With BEEF-vdW on rescaled rev-vdW-DF2 geometries, we obtain for outward nitrogen transport at the (100)-oriented copper surface (1.7 N atoms/nm², from its most stable site up to 2.15 Å deep to that on the surface) a ZPE-uncorrected overall barrier of 0.08 eV.
With r²SCAN on r²SCAN+rVV10 geometries, we obtain for a slab model of the orthorhombic Pca21 HfO2 (010) surface (free-standing, 6 cation layers) (polar axis c, with 2 H2O taken up on each face per 26 Å² cell) (remark: the same calculation in r2SCAN+rVV10 missed its lab check) an E_surf (mean of both faces, relative to the crystal and free H2O at 0 K) of -0.18 J/m^2 and an E_ads per H2O on the clean slab (negative if exothermic) of -1.859 eV.
Calculations on the step along [010] on the (100) surface of Mo (Im-3m) (unreconstructed, one layer high, from the vicinal (301) surface with terraces 4.7 Å wide) with PBEsol (remark: such dipoles came out smaller than the few measured ones) yield a step dipole per period along the edge (positive values lower the work function) of 0.007 D.
Calculations on gaseous TaCl3(acac) (name: (acetylacetonato)trichlorotantalum) with ωB97M-V//ωB97X-D3(BJ) (remark: not checked against measurements; spin-contaminated) yield an adiabatic electron affinity (AEA) of 1.79 eV.
With HSE06 on r²SCAN geometries, we obtain for a Zn atom (neighbours O at 1.90, 1.93 and 2.04 Å; H at 1.71 Å; nearest metal Zn at 2.79 Å; 1.71 Å from the defect) at interstitial H (charge 0; as H on metal; nearest metals Zn at 1.7 Å, Zn at 1.7 Å, Ga at 2.8 Å, In at 3.1 Å and In at 3.2 Å) in a-InGaZnO4 cooled at a rate of 3 × 10¹² K/s (remark: a learned potential made the glass; the structure isn't a minimum in HSE06; this form is never the stable one in HSE06) a s-like net spin within the atom's PAW radius of 0.002 electrons, a l = 1 projected spin population in the atom's PAW augmentation sphere of 0.024 electrons and a net spin of d character in the atom's projector augmented-wave sphere of 0.035 electrons.
Calculations on near-interface regular oxygen atom, a-HfO2 on a-InGa3Zn2O8 (2.0 Å into the amorphous HfO2 from interface 1, total charge +1, reaction: O-H → H on another O, sought towards the channel's middle) with HSE06 (remark: one path at one site in one model; the reactants have a lower arrangement; not checked against measurements) yield an ETS − EIS of 0.36 eV.
Calculations on the reaction Si2* → 2 Si* on Si-terminated CoSi2(111) with r²SCAN+rVV10//rev-vdW-DF2 (remark: the same calculation in rev-vdW-DF2 missed its lab check) yield an energy barrier for the surface reaction from the adsorbed initial state of 0.30 eV.
Calculations on gaseous Ru(OMe)⁻ (quintet, anion of: methoxoruthenium) with ωB97X-D3(BJ) (remark: a ground state's spin is unsure) yield a zero-point vibrational energy (ZPVE) of 1.075 eV, a lowest harmonic frequency of 61 1/cm and a highest harmonic vibrational frequency of 2948 1/cm.